reaction Ir(CH$_2$CHCH$_2$)(CO)$_2$* → Ir(CH$_2$CHCH$_2$)(CO)* + CO* on Si-terminated IrSi(011) (axes b < a < c) by harmonic transition-state theory on RPBE//rev-vdW-DF2 (remark: the barrier may be too low, as DFT didn't follow the whole path) => log₁₀ of the forward rate constant k$_f$ (s⁻¹) at 200 °C 7.4, log₁₀ of the forward rate constant k$_f$ (s⁻¹) at 300 °C 8.3, log₁₀ of the forward rate constant k$_f$ (s⁻¹) at 400 °C 8.9, lg(k$_{rev}$/s⁻¹) at 300 °C, site-normalised, unit coverages 5.4
amorphous mixed oxide of indium, gallium and zinc in the atomic proportions 3:1:1, O atom (bonded to 2 In, 1 Ga and 1 Zn; 3.27 Å from the defect) at interstitial H (charge +1; as a hydroxyl; nearest metals Ga at 2.6 Å, In at 2.6 Å, In at 2.6 Å, In at 3.0 Å and Zn at 3.2 Å) by HSE06 on r2SCAN geometries (remark: such values missed their lab check; a learned potential made the glass) => electric quadrupole coupling constant C_Q of the O-17 nucleus -2.30 MHz